Computed values

r²SCAN, for the best-conducting or the mean polarisation run on Ag2AlO2 (P-3m1) finished: interband onset energy (interband ε₂ = 1, best-conducting or average polarisation) = 0.70 eV
r²SCAN, for the best-conducting or the mean polarisation run on rhombohedral CaN2O2Y3 (R-3m) finished: interband onset energy (interband ε₂ = 1, best-conducting or average polarisation) = 0.69 eV, lowest plasmon energy for the most conductive or the average polarisation = 2.09 eV
r²SCAN+rVV10, for the best-conducting or the mean polarisation run on rhombohedral Li2N3Zr2 (R-3m) finished: interband onset energy (interband ε₂ = 1, best-conducting or average polarisation) = 1.73 eV, lowest plasmon energy for the most conductive or the average polarisation = 1.54 eV
r²SCAN+rVV10, for the best-conducting or the mean polarisation run on monoclinic B4N4Tl (P2/m) finished: interband onset energy (interband ε₂ = 1, best-conducting or average polarisation) = 0.99 eV, lowest plasmon energy for the most conductive or the average polarisation = 2.72 eV